Calculated properties

[r2SCAN+rVV10, with faces that a learned potential relaxed and DFT didn't] CsSc₆Sb₂Te₇ (space group No. 162): formation energy of a 5 nm particle, from slabs that a learned potential relaxed and DFT didn't = -1.202 eV per atom
[PBEsol, with faces that a learned potential relaxed and DFT didn't] spinel GaV₂O₄: formation energy of a 5 nm particle, from slabs that a learned potential relaxed and DFT didn't = -1.956 eV per atom
[r2SCAN+U, with faces that a learned potential relaxed and DFT didn't] Y₂Cu₃O₆ (space group No. 12): formation energy of a 5 nm particle, from slabs that a learned potential relaxed and DFT didn't = -2.050 eV per atom
[r2SCAN+rVV10, with faces that a learned potential relaxed and DFT didn't] Na₂ZnSi₂P₄ (space group No. 115): formation energy of a 5 nm particle, from slabs that a learned potential relaxed and DFT didn't = -0.258 eV per atom
[r2SCAN, with faces that a learned potential relaxed and DFT didn't] K₂CdGeO₄ (space group No. 121), face: (0 0 1): formation energy of a 5 nm particle, from slabs that a learned potential relaxed and DFT didn't = -1.577 eV per atom
[r2SCAN+rVV10, with faces that a learned potential relaxed and DFT didn't] La₄Cu₂Ga₂Si₂BrF (space group No. 160): formation energy of a 5 nm particle, from slabs that a learned potential relaxed and DFT didn't = -1.154 eV per atom
[r2SCAN+rVV10, with faces that a learned potential relaxed and DFT didn't] K₂Ni₄CuSn₃ (space group No. 139): formation energy of a 5 nm particle, from slabs that a learned potential relaxed and DFT didn't = -0.008 eV per atom
[r2SCAN+rVV10, with faces that a learned potential relaxed and DFT didn't] Cs₂Mo₃Re₃Sb₃Se₃ (space group No. 174): formation energy of a 5 nm particle, from slabs that a learned potential relaxed and DFT didn't = -0.292 eV per atom
[r2SCAN, with faces that a learned potential relaxed and DFT didn't] ZrCu₂Cd (space group No. 225), face: (1 0 0): formation energy of a 5 nm particle, from slabs that a learned potential relaxed and DFT didn't = 0.071 eV per atom
[r2SCAN, with faces that a learned potential relaxed and DFT didn't] CaSc3SiAs (space group P4/nmm): formation energy of a 5 nm particle, from slabs that a learned potential relaxed and DFT didn't = -0.698 eV per atom
[r2SCAN, with faces that a learned potential relaxed and DFT didn't] CsSc2Te2 (space group I4/mmm), face: (0 0 1): formation energy of a 5 nm particle, from slabs that a learned potential relaxed and DFT didn't = -0.985 eV per atom
[r2SCAN+rVV10, with faces that a learned potential relaxed and DFT didn't] SrBi₂O₄ (space group No. 11): formation energy of a 5 nm particle, from slabs that a learned potential relaxed and DFT didn't = -1.765 eV per atom
[r2SCAN, with faces that a learned potential relaxed and DFT didn't] CaCuF4 (space group I4/mcm): formation energy of a 5 nm particle, from slabs that a learned potential relaxed and DFT didn't = -2.989 eV per atom
[r2SCAN+rVV10, with faces that a learned potential relaxed and DFT didn't] CdIn₂Te₄ (cadmium indium telluride) (space group No. 111): formation energy of a 5 nm particle, from slabs that a learned potential relaxed and DFT didn't = -0.325 eV per atom
[PBEsol, with faces that a learned potential relaxed and DFT didn't] BaSr4Be2TiN6 (space group P4/nmm): formation energy of a 5 nm particle, from slabs that a learned potential relaxed and DFT didn't = -0.911 eV per atom
[r2SCAN, with faces that a learned potential relaxed and DFT didn't] DyAlO₃ (dysprosium orthoaluminate) (space group No. 62): formation energy of a 5 nm particle, from slabs that a learned potential relaxed and DFT didn't = -3.528 eV per atom